NbOs2 in Fd-3m; PET-OMat-S (machine-learned potential); polycrystalline longitudinal elastic wave velocity v$_{l}$: 5.135 km/s; polycrystalline transverse sound velocity: 2.405 km/s; Θ$_{D}$ (elastic): 318.2 K